La4PdPtN4 in Cmmm; HSE12s (remark: doubtful: it includes the strain energy of another functional's geometry); energy of mixing ΔE_mix (reference states: La2PtN2 and La2PdN2, both in space group I4/mmm): -1.253 meV/atom